{"formula": "AlBr₅K₂", "sg": "I4mm", "xc": "r2SCAN+rVV10", "me* [m_e]": 0.49}
{"formula": "CaB2S4", "sg": "R-3", "xc": "r²SCAN", "me* [m_e]": 1.40}